{"formula": "SrMg3ZnO5", "sg": "Cm, No. 8", "xc": "r2SCAN meta-GGA", "remark": "doubtful: the cell and its end members may not have kept one structure", "energy relative to the composition-weighted average of SrMg4O5 and SrZn4O5 in their C2/m forms [meV/atom]": -12.12}
{"formula": "SrMg2Zn2O5", "sg": "C2/m, No. 12", "xc": "SCAN+rVV10", "remark": "doubtful: it includes the strain energy of another functional's geometry", "energy relative to the composition-weighted average of SrMg4O5 and SrZn4O5 in their C2/m forms [meV/atom]": -24.39}